DFT results

rev-vdW-DF2//r2SCAN+rVV10 gives the reaction AlBr3* → Al vacancy + AlBr3(g) at a top Al atom (originally bonded to 5 F) on amorphous AlF3 (1.39 nm² cell) (remark: not checked against measurements; a state may be metastable; one site of one small amorphous model) a desorption energy of the etch product of 2.45 eV.